First-principles data

According to DD-PBE0 on HSE06 geometries, the Al(Si)-Coᵢ associate in c-Si (charge 0, spin 1, about C3v symmetry, nucleus: Si with 4 Si at 2.36 to 2.39 Å and 1 Co at 2.77 Å, 2.77 Å from the atom with the most spin, mean of 3 alike) (remark: the isotropic part lacks core polarization) has an isotropic hyperfine constant a(²⁹Si) of -10.7 MHz and an axial spin-dipolar term b of the ²⁹Si A-tensor (A∥ = a_iso + 2b) of -1.07 MHz.
At the DD-PBE0 on HSE06 geometries level, Fe(Si) in 4H-SiC (4H polytype, charge -2, spin 2, on the hexagonal site of Si, about Cs symmetry, nucleus: Si with 4 C at 1.82 to 1.91 Å, 3.07 Å from the atom with the most spin, mean of 2 alike, the lower in isotropic coupling's size of 2 such) (remark: sensitive to the k-mesh; the isotropic part lacks core polarization) shows an isotropic hyperfine constant a(²⁹Si) of -2.77 MHz and an axial spin-dipolar term b of the ²⁹Si A-tensor (A∥ = a_iso + 2b) of -0.46 MHz.